Simulation summary

WC gives PtPdZr2Ge2 (Pmc2_1) (remark: doubtful: it includes the strain energy of another functional's geometry) an alloy formation enthalpy from the Pnma parent compounds ZrPtGe and ZrPdGe of -5.277 meV per atom.